Simulation summary

Si(100)-(2×1):H with one H per dimer atom versus amorphous SiO₂ with 4.1 OH nm⁻², initial uptake of tricarbonyl(trimethylenemethane)ruthenium after the inhibitor trimethoxy(propyl)silane (100 Pa; a layer with a one-molecule gap in each cell wherever it stays), under 10 Pa of precursor / transition-state theory on HSE06-D3(BJ)//r2SCAN+rVV10 (no better than guessing on published processes) (remark: r2SCAN+rVV10 missed its lab check on sticking probabilities; first steps on ideal surfaces, not a film's selectivity; one patch of a glass that a learned potential made; the reference surface relaxed to a lower form; the slab has a lower form; this approach missed its lab check on selectivity; uptake on H-terminated Si is rough) / decadic logarithm of the rate of uptake on H-terminated Si normalised to that on SiO₂ (150 °C) -9.4